Simulation summary

PBE+D3(BJ) predicts that an atomically thin sheet of Bi2Sb2Se3Te3 (space group Cm, #8) (1 monolayer) has a formation enthalpy of -0.2 eV per atom.

r²SCAN predicts that AsFe3NiP (space group Pmn21, #31) (remark: doubtful: it includes the strain energy of another functional's geometry) has a formation enthalpy of -0.2 eV per atom.